Computed values

Task: estimate the r²SCAN result for Mg17Ga12 [I-43m].
Answer: bulk modulus 51 GPa

Q: What does r²SCAN give for Pd12InSb3 [P4/mmm]?
A: The mean Pd Bader volume is 16.0 Å3, the mean In Bader volume is 14.9 Å3 and the mean Sb Bader volume is 17.1 Å3.